Calculated properties

A substitutional Si impurity at the Ga site (SiGa) in tetragonal ordered Ga<sub>0.5</sub>Al<sub>0.5</sub>P (P-4m2) (in the growth that favours it most) was studied in r²SCAN with HSE06 band edges, where its formation energy at the VBM for charge state +1 equals -1.09 eV, its formation energy at the VBM for charge state 0 equals 1.14 eV and its formation energy at the VBM for charge state -1 equals 3.72 eV. Within r²SCAN+rVV10, the (0 0 1) orthorhombic InSbSe<sub>3</sub> surface (Pnma) (Se-terminated, with Sb beneath) is found to have a surface energy per unit area of 0.19 J/m^2. the (1 0 0) triclinic FeSnF<sub>4</sub> surface (P-1) (SnF-terminated, with F beneath, from the bulk band edges) was studied in HSE, where its ionisation energy equals 5.10 eV. Interstitial H (H<sub>i</sub>) in α-SrCN<sub>2</sub> (Pnma) (in the growth that favours it most) was studied in r²SCAN with HSE06 band edges, where its formation energy at the VBM for charge state +1 equals -0.56 eV, its formation energy at the VBM for charge state 0 equals 2.76 eV and its formation energy at the VBM for charge state -1 equals 4.82 eV. Within r²SCAN, the (100) surface of CaSc2O4 (Pnma) (ending in Ca over O, from the bulk band edges) is found to have a conduction band minimum below the vacuum level of 0.76 eV. CaMnCl4 (P2/m) was studied in r²SCAN+U+rVV10, where its monolayer electron affinity equals 3.10 eV, its layer thickness z<sub>max</sub> − z<sub>min</sub> from atomic coordinates equals 2.85 Å, its lattice strain on going from bulk to free-standing monolayer equals 0.0 %, its bulk interlayer spacing equals 5.81 Å and its shortest interlayer contact distance d<sub>min</sub> equals 3.64 Å. Within r²SCAN+rVV10 with HSE06 band edges, antisite Cd on the Mg sublattice (CdMg) in monoclinic ordered Mg<sub>0.5</sub>Cd<sub>0.5</sub>Te<sub>0.25</sub>Se<sub>0.75</sub> (C2) (in the growth that favours it most) (remark: Its formation energy is below zero at every Fermi level, so either the crystal takes up this defect in bulk, or a competing phase that would limit it isn't listed) is found to have a defect formation enthalpy with the Fermi energy at midgap of -0.12 eV. Diffusion of interstitial Al in CuAu-I Ga<sub>0.5</sub>Al<sub>0.5</sub>As (ion charge: 3, path: the easiest) was studied in r²SCAN on a learned potential's paths, where its migration energy equals 1.00 eV. the (10-10) hexagonal Nb<sub>5</sub>N<sub>6</sub> surface (P6<sub>3</sub>/mcm) (terminated by half a layer of NbN<sub>2</sub>, with Nb<sub>2</sub>N<sub>2</sub> beneath) was studied in r²SCAN, where its outward relaxation of surface N atoms relative to the slab center equals -0.07 Å and its outward relaxation of surface Nb atoms relative to the slab center equals -0.15 Å. Within HSE, a substitutional Se impurity at the P site (SeP) in monoclinic Cu<sub>2</sub>P<sub>7</sub> (C2/m) (site 8j at 0.12 0.34 0.17) is found to have a trap level E<sub>t</sub> − E<sub>v</sub> (+1/0) of 0.50 eV, a trap depth E<sub>c</sub> − E<sub>t</sub> (+1/0) of 0.79 eV, a trap level E<sub>t</sub> − E<sub>v</sub> (0/-1) of 0.91 eV and a trap depth E<sub>c</sub> − E<sub>t</sub> (0/-1) of 0.37 eV. Within r²SCAN with HSE06 band edges, N on O's site in alpha-Ga4GeO8 (C2/m) (site 4i at 0.11 0 0.7, in the growth that favours it most) is found to have a defect formation enthalpy with the Fermi energy at midgap of 2.69 eV. the (1 5 2) orthorhombic ordered Cd<sub>0.6</sub>Zn<sub>0.4</sub>Te<sub>0.2</sub>Se<sub>0.8</sub> surface (Imm2) (CdZn<sub>2</sub>TeSe<sub>3</sub>-terminated, with Cd<sub>2</sub>Se beneath, from the bulk band edges) was studied in r²SCAN+rVV10, where its ionisation energy equals 5.49 eV. Within HSE, the (11-20) hexagonal Ho(OH)<sub>3</sub> surface (terminated by 2 H, with O and O beneath, from the bulk band edges) (remark: 4f levels left out) is found to have an ionisation energy of 6.54 eV. Within HSE, a random alloy of MgTe0.104Se0.896 (P63mc) is found to have a theoretical electronic band gap E<sub>g</sub> with SOC included of 3.18 eV. Within HSE, a substitutional vanadium impurity at the Ga site in orthorhombic Y<sub>3</sub>GaS<sub>6</sub> (Cmc2<sub>1</sub>) is found to have a trap level E<sub>t</sub> − E<sub>v</sub> (+2/+1) of 0.30 eV, a trap depth E<sub>c</sub> − E<sub>t</sub> (+2/+1) of 2.79 eV, a trap level E<sub>t</sub> − E<sub>v</sub> (+1/0) of 0.75 eV, a trap depth E<sub>c</sub> − E<sub>t</sub> (+1/0) of 2.34 eV, a trap level E<sub>t</sub> − E<sub>v</sub> (0/-1) of 2.24 eV and a trap depth E<sub>c</sub> − E<sub>t</sub> (0/-1) of 0.85 eV. Within r²SCAN with HSE06 band edges, interstitial O (O<sub>i</sub>) in perovskite YScO<sub>3</sub> is found to have a zero-phonon line (ZPL) for electron capture at q = 0 of 3.77 eV, a reorganization energy for electron capture by the q = 0 defect of 3.20 eV, an average phonon energy for electron capture in charge state 0 of 70 meV, a lower bound on the HR factor for electron capture at charge 0 of 45.4 and a classical barrier for nonradiative electron capture in the 0 charge state of 0.03 eV. Within r²SCAN, the (101) surface of SrAuSi3 (I4mm) (ending in half a plane of Si over Au and, on the other side, ending in half a plane of Si over Sr) is found to have an average surface formation energy of 0.93 J/m^2 and a mean tensile surface stress averaged over in-plane directions of -0.1 N/m. In migration by the interstitial mechanism in HfO2 (monoclinic, charge +3) was studied in RPA+ on r²SCAN's orbitals (remark: this method missed its lab check), where its (-1 0 2) in-plane migration barrier equals 2.52 eV. the (1 0 1) tetragonal Ti<sub>2</sub>Pd<sub>2</sub>InBi surface (I-42d) (Pd-terminated, with TiBi, Pd and TiIn beneath, from the bulk band edges) was studied in r²SCAN, where its ionisation energy equals 4.26 eV. Within r²SCAN+rVV10, rhombohedral Ba<sub>2</sub>PdAl (R3m) is found to have a local magnetic moment on Pd of 0.07 μB and a local magnetic moment on Al of 0.04 μB. Interstitial Te (Te<sub>i</sub>) in monoclinic BaTe<sub>4</sub>O<sub>9</sub> (C2/c) was studied in r²SCAN with HSE06 band edges (remark: further charges may be stable), where its luminescence band width at 300 K for capture of an electron by the defect with charge +1 equals 0.51 eV. Cd and Zn on each other's sites in CdZnS2 (Pmc21) (charge: 0) was studied in r²SCAN, where its energy cost of swapping two nearby atoms equals 0.06 eV. Within r²SCAN with HSE06 band edges, Zr on Bi's site in AgBi4F13 (I-4) is found to have a number of singly occupied orbitals in the +1 charge state of 0.00, a number of singly occupied orbitals in the 0 charge state of 1 and a number of singly occupied orbitals in the -1 charge state of 0.00. Interstitial Ge (Ge<sub>i</sub>) in antifluorite Ca<sub>2</sub>Ge was studied in r²SCAN with HSE06 band edges (remark: further charges may be stable), where its no-phonon line energy for hole trapping by the defect in charge state +1 equals 0.61 eV, its lattice reorganization energy λ (h⁺ capture, initial q = +1) equals 0.15 eV, its free-to-bound emission peak (radiative hole capture, initial q = +1) equals 0.46 eV and its PL band width W(300 K) for hole capture by the +1 state equals 0.21 eV.